## SrCaAu4 (space group P6/mmm)
r2SCAN results
interband contribution to ε_2 at 3 eV: 8.3
interband contribution to ε_2 at 5 eV: 4.2

## Ni2Zn3Ge (space group Fd-3m)
r2SCAN results
interband contribution to ε_2 at 3 eV: 14
interband contribution to ε_2 at 5 eV: 9.2

## Ca2Au2In3Ga (space group Cm)
r2SCAN results
interband contribution to ε_2 at 0.5 eV: 37
interband contribution to ε_2 at 0.75 eV: 38
interband contribution to ε_2 at 1 eV: 31
interband contribution to ε_2 at 1.25 eV: 28
interband contribution to ε_2 at 1.5 eV: 26
interband contribution to ε_2 at 2 eV: 21

## RhZnGa (space group C2/m)
r2SCAN results
interband contribution to ε_2 at 0.5 eV: 54
interband contribution to ε_2 at 0.75 eV: 49
interband contribution to ε_2 at 1 eV: 27
interband contribution to ε_2 at 1.25 eV: 24
interband contribution to ε_2 at 1.5 eV: 17
interband contribution to ε_2 at 2 eV: 15

## Sr2AgGa3Al4 (space group P-4m2)
r2SCAN results
interband contribution to ε_2 at 3 eV: 21
interband contribution to ε_2 at 5 eV: 5.0

## Sr3Zn4Al2 (space group C2/m)
r2SCAN results
interband contribution to ε_2 at 0.5 eV: 64
interband contribution to ε_2 at 0.75 eV: 38
interband contribution to ε_2 at 1 eV: 31
interband contribution to ε_2 at 1.25 eV: 30
interband contribution to ε_2 at 1.5 eV: 26
interband contribution to ε_2 at 2 eV: 17

## YRhP (space group P-6m2)
r2SCAN results
interband contribution to ε_2 at 0.5 eV: 1.2
interband contribution to ε_2 at 0.75 eV: 32
interband contribution to ε_2 at 1 eV: 22
interband contribution to ε_2 at 1.25 eV: 18
interband contribution to ε_2 at 1.5 eV: 22
interband contribution to ε_2 at 2 eV: 13

## Pd3Pt2Au (space group P4/mmm)
r2SCAN results
interband contribution to ε_2 at 3 eV: 11
interband contribution to ε_2 at 5 eV: 4.4

## CaLaRhGe2 (space group C2/m)
r2SCAN results
interband contribution to ε_2 at 3 eV: 11
interband contribution to ε_2 at 5 eV: 7.6

## Y2Pd4InSn3 (space group P-4m2)
r2SCAN results
interband contribution to ε_2 at 0.5 eV: 55
interband contribution to ε_2 at 0.75 eV: 32
interband contribution to ε_2 at 1 eV: 23
interband contribution to ε_2 at 1.25 eV: 17
interband contribution to ε_2 at 1.5 eV: 13
interband contribution to ε_2 at 2 eV: 10

## MoIrZn (space group P4mm)
r2SCAN results
interband contribution to ε_2 at 3 eV: 27
interband contribution to ε_2 at 5 eV: 12

## BaAuP (space group P6_3/mmc)
r2SCAN+rVV10 results
interband contribution to ε_2 at 0.5 eV: 16
interband contribution to ε_2 at 0.75 eV: 12
interband contribution to ε_2 at 1 eV: 6.7
interband contribution to ε_2 at 1.25 eV: 6.1
interband contribution to ε_2 at 1.5 eV: 7.4
interband contribution to ε_2 at 2 eV: 10

## La2IrZn3Ge4 (space group P-4m2)
r2SCAN results
interband contribution to ε_2 at 0.5 eV: 76
interband contribution to ε_2 at 0.75 eV: 52
interband contribution to ε_2 at 1 eV: 34
interband contribution to ε_2 at 1.25 eV: 30
interband contribution to ε_2 at 1.5 eV: 28
interband contribution to ε_2 at 2 eV: 23

## Pd6Cu5As (space group Immm)
r2SCAN results
interband contribution to ε_2 at 0.5 eV: 69
interband contribution to ε_2 at 0.75 eV: 48
interband contribution to ε_2 at 1 eV: 39
interband contribution to ε_2 at 1.25 eV: 31
interband contribution to ε_2 at 1.5 eV: 27
interband contribution to ε_2 at 2 eV: 18

## Sr2Zn4AlSn3 (space group P-4m2)
r2SCAN results
interband contribution to ε_2 at 0.5 eV: 33
interband contribution to ε_2 at 0.75 eV: 19
interband contribution to ε_2 at 1 eV: 13
interband contribution to ε_2 at 1.25 eV: 10
interband contribution to ε_2 at 1.5 eV: 14
interband contribution to ε_2 at 2 eV: 25

## LaPtAs (space group P63/mmc)
r2SCAN results
interband contribution to ε_2 at 0.5 eV: 15
interband contribution to ε_2 at 0.75 eV: 21
interband contribution to ε_2 at 1 eV: 11
interband contribution to ε_2 at 1.25 eV: 30
interband contribution to ε_2 at 1.5 eV: 21
interband contribution to ε_2 at 2 eV: 12

## Cu2Ag5 (space group I4/mmm)
r2SCAN results
interband contribution to ε_2 at 3 eV: 3.7
interband contribution to ε_2 at 5 eV: 3.9

## SrSi (space group Cmcm)
r2SCAN results
interband contribution to ε_2 at 3 eV: 14
interband contribution to ε_2 at 5 eV: 6.9

## ScHf2B6 (space group P6/mmm)
r2SCAN results
interband contribution to ε_2 at 0.5 eV: 5.7
interband contribution to ε_2 at 0.75 eV: 7.3
interband contribution to ε_2 at 1 eV: 5.5
interband contribution to ε_2 at 1.25 eV: 7.1
interband contribution to ε_2 at 1.5 eV: 10
interband contribution to ε_2 at 2 eV: 14

## YAu4In3 (space group R-3m)
r2SCAN results
interband contribution to ε_2 at 0.5 eV: 77
interband contribution to ε_2 at 0.75 eV: 77
interband contribution to ε_2 at 1 eV: 54
interband contribution to ε_2 at 1.25 eV: 41
interband contribution to ε_2 at 1.5 eV: 32
interband contribution to ε_2 at 2 eV: 22

## LaRu2B2 (space group I4/mmm)
r2SCAN results
interband contribution to ε_2 at 0.5 eV: 13
interband contribution to ε_2 at 0.75 eV: 8.6
interband contribution to ε_2 at 1 eV: 6.4
interband contribution to ε_2 at 1.25 eV: 8.6
interband contribution to ε_2 at 1.5 eV: 11
interband contribution to ε_2 at 2 eV: 13

## ZrRhAu (space group I4mm)
r2SCAN results
interband contribution to ε_2 at 3 eV: 28
interband contribution to ε_2 at 5 eV: 11

## Th2SbN2 (space group I4/mmm)
r2SCAN results
interband contribution to ε_2 at 0.5 eV: 3.4
interband contribution to ε_2 at 0.75 eV: 1.1
interband contribution to ε_2 at 1 eV: 0.79
interband contribution to ε_2 at 1.25 eV: 0.58
interband contribution to ε_2 at 1.5 eV: 0.95
interband contribution to ε_2 at 2 eV: 1.1

## UOs2 (space group Fd-3m)
r2SCAN results
interband contribution to ε_2 at 3 eV: 22
interband contribution to ε_2 at 5 eV: 12

## LiLa2Ni4Si3 (space group P-4m2)
r2SCAN results
interband contribution to ε_2 at 3 eV: 10
interband contribution to ε_2 at 5 eV: 9.4

## Hf4SnC2Te (space group P-6m2)
r2SCAN results
interband contribution to ε_2 at 0.5 eV: 30
interband contribution to ε_2 at 0.75 eV: 36
interband contribution to ε_2 at 1 eV: 33
interband contribution to ε_2 at 1.25 eV: 26
interband contribution to ε_2 at 1.5 eV: 19
interband contribution to ε_2 at 2 eV: 12

## YPt2In2 (space group P-3m1)
r2SCAN results
interband contribution to ε_2 at 3 eV: 14
interband contribution to ε_2 at 5 eV: 8.1

## NbPd9Sb2 (space group P4/mmm)
r2SCAN results
interband contribution to ε_2 at 3 eV: 17
interband contribution to ε_2 at 5 eV: 7.1

## Pd8Sb2P (space group C2/m)
r2SCAN results
interband contribution to ε_2 at 3 eV: 10
interband contribution to ε_2 at 5 eV: 7.0

## MgPd2Al3 (space group P6/mmm)
r2SCAN results
interband contribution to ε_2 at 0.5 eV: 75
interband contribution to ε_2 at 0.75 eV: 55
interband contribution to ε_2 at 1 eV: 52
interband contribution to ε_2 at 1.25 eV: 44
interband contribution to ε_2 at 1.5 eV: 38
interband contribution to ε_2 at 2 eV: 16

## La8Mg2Ag (space group C2/m)
r2SCAN results
interband contribution to ε_2 at 3 eV: 8.1
interband contribution to ε_2 at 5 eV: 3.3

## NiPd2Zn (space group I4/mmm)
r2SCAN results
interband contribution to ε_2 at 3 eV: 11
interband contribution to ε_2 at 5 eV: 4.9